Ru2GeSi [P4/mmm] by r2SCAN meta-GGA → electronic DOS in a window of about ±0.2 eV centered on the Fermi energy 0.143 states/eV per atom
PtAl [Pm-3m], on the lattice of ScPt by DFT (PBEsol) → electronic DOS in a window of about ±0.2 eV centered on the Fermi energy 0.380 states/eV per atom, polarization-averaged intraband plasma energy 7.338 eV, direction-averaged resistivity scaling figure of merit (ρ0λ) 9.029 10⁻¹⁶ Ω m²